Simulation summary

When TiSnSi2O8 (P3) (P3 order with 100% unlike pairs) is calculated with HSE06 (remark: doubtful: it includes the strain energy of another functional's geometry), the E − E(P3 order, 25% unlike pairs) is -19.35 meV atom⁻¹.